Computed values

formula & symmetry & case & functional & result \\
\hline
Cs2ReO3Cl3 & Pnma & (101) surface, ending in 2 Cl over CsCl & r²SCAN+rVV10 & surface energy γ 0.27 J m⁻² \\
CaSe2O5 & Pbca & Cl on O's site, site 8c at 0.1 0.52 0.18, in the growth that favours it most & r²SCAN with HSE06 band edges & formation energy with the Fermi level at midgap 2.12 eV \\